DFT results

formula, theory, lowest optical phonon at the zone centre (negative if imaginary) [cm⁻¹]
body-centered tetragonal ZnO, PET-MAD-S 1.6 (machine-learned potential), 50.97